Simulation summary

compound; space group; case; theory; remark; result
elpasolite BiCs₂F₆Na; Fm3̄m; negative charge carriers (e⁻); r2SCAN+SOC; -; "maximum S²σ/τ at 300 K 5.3 ×10¹⁰ W/(m K² s); maximum S²σ/τ at 600 K 11 ×10¹⁰ W/(m K² s); maximum S²σ/τ at 900 K 13 ×10¹⁰ W/(m K² s)"
rhombohedral B₆Ba₂CdO₁₂; R3̄; holes; HSE06+SOC; -; "maximum S²σ/τ at 300 K 16 ×10¹⁰ W/(m K² s); maximum S²σ/τ at 600 K 21 ×10¹⁰ W/(m K² s); maximum S²σ/τ at 900 K 24 ×10¹⁰ W/(m K² s)"
monoclinic ordered Sr₀.₂Ca₀.₈O; C2/m; holes; r2SCAN+SOC; -; "maximum S²σ/τ at 300 K 20 ×10¹⁰ W/(m K² s); maximum S²σ/τ at 600 K 50 ×10¹⁰ W/(m K² s); maximum S²σ/τ at 900 K 69 ×10¹⁰ W/(m K² s)"
orthorhombic ordered Sc₀.₅Al₀.₅N; Pmc2₁; negative charge carriers (e⁻); HSE06+SOC; -; "maximum S²σ/τ at 300 K 12 ×10¹⁰ W/(m K² s); maximum S²σ/τ at 600 K 30 ×10¹⁰ W/(m K² s); maximum S²σ/τ at 900 K 50 ×10¹⁰ W/(m K² s)"
tetragonal OTeZr; P4/nmm; holes; HSE06+SOC; -; "maximum S²σ/τ at 300 K 12 ×10¹⁰ W/(m K² s); maximum S²σ/τ at 600 K 42 ×10¹⁰ W/(m K² s); maximum S²σ/τ at 900 K 78 ×10¹⁰ W/(m K² s)"
Cu2MgSiS4; I-42m; electrons; HSE06+SOC; -; "largest ratio of power factor to scattering time at 300 K with a thermopower of at least 100 μV/K in magnitude 2.1 ×10¹⁰ W/(m K² s); largest ratio of power factor to scattering time at 600 K with a thermopower of at least 100 μV/K in magnitude 42 ×10¹⁰ W/(m K² s)"
orthorhombic ordered Sn₀.₅Ge₀.₅S; Pmc2₁; negative charge carriers (e⁻); HSE06+SOC; -; "maximum S²σ/τ at 300 K 8.6 ×10¹⁰ W/(m K² s); maximum S²σ/τ at 600 K 29 ×10¹⁰ W/(m K² s); maximum S²σ/τ at 900 K 58 ×10¹⁰ W/(m K² s)"
tetragonal Ag₂GaInTe₄; I4̄; negative charge carriers (e⁻); r2SCAN+SOC; The undoped crystal's own electrons and holes change the coefficient by 10 μV/K or more up to 10¹⁸ per cm³ at 900 K, and the second set's often at heavier doping and lower temperature too. Those values hang on the gap, and on giving electrons and holes the same relaxation time. r2SCAN usually makes a gap too narrow. HSE06 gives these bands a gap of 0.93 eV; largest ratio of power factor to scattering time at 600 K with a thermopower of at least 100 μV/K in magnitude 2.7 ×10¹⁰ W/(m K² s)
ErAgGe; P-62m; holes; r2SCAN+SOC; The undoped crystal's own electrons and holes change the coefficient by 10 μV/K or more up to 10²⁰ per cm³ at 300 K, up to 10²¹ at 600 K and up to 10²¹ at 900 K, and the second set's often at heavier doping and lower temperature too. Those values, of which some even have their sign reversed, hang on the overlap, and on giving electrons and holes the same relaxation time. r2SCAN can close a real gap. In the DFT code and without spin-orbit coupling, HSE06 gives these bands no gap; "maximum S²σ/τ at 300 K 4.7 ×10¹⁰ W/(m K² s); maximum S²σ/τ at 600 K 12 ×10¹⁰ W/(m K² s); maximum S²σ/τ at 900 K 16 ×10¹⁰ W/(m K² s)"
tetragonal O₅Sr₃Ti; I4/mcm; holes; HSE06+SOC; -; "maximum S²σ/τ at 300 K 44 ×10¹⁰ W/(m K² s); maximum S²σ/τ at 600 K 71 ×10¹⁰ W/(m K² s); maximum S²σ/τ at 900 K 84 ×10¹⁰ W/(m K² s)"
tetragonal Ga₂GeN₄Zn; I4̄2m; holes; HSE06+SOC; -; "maximum S²σ/τ at 300 K 21 ×10¹⁰ W/(m K² s); maximum S²σ/τ at 600 K 60 ×10¹⁰ W/(m K² s); maximum S²σ/τ at 900 K 95 ×10¹⁰ W/(m K² s)"
orthorhombic FKNb₂O₆Sr; Immm; holes; HSE06+SOC; -; "maximum S²σ/τ at 300 K 9.0 ×10¹⁰ W/(m K² s); maximum S²σ/τ at 600 K 20 ×10¹⁰ W/(m K² s); maximum S²σ/τ at 900 K 32 ×10¹⁰ W/(m K² s)"